Crystal & Space group & System & Theory & Remark & Calculated bandgap energy [eV] \\
\hline
trigonal MgCd$_{3}$Zn$_{2}$Se$_{6}$ & P3m1, #156 & - & HSE06 & - & 1.8 \\
monoclinic Ta$_{2}$VCo$_{2}$Ru & C2/m, #12 & - & HSEsol & - & 0.0 \\
tetragonal Li$_{2}$BeSiTe$_{4}$ & I$\bar{4}$, #82 & at 4 gigapascals & HSE06 & - & 2.0 \\
rhombohedral Cu$_{2}$InSnSb$_{2}$ & R3m, #160 & with the lattice vectors of Au$_{2}$InSnSb$_{2}$ & HISS & doubtful: it relaxed to a cell whose proportions differ from the given one's by over 8% & 0.0 \\